formula & space group & method & density of states within about 0.4 eV of the Fermi level [states/eV per atom] & energy of mixing from Ge3Si and Sn3Si in the P-4m2 structure [meV/atom] \\
\hline
ordered Sn₀.₃₇₅Ge₀.₃₇₅Si₀.₂₅ & Fmm2, No. 42 & optB88-vdW & 0.056 & 20.53 \\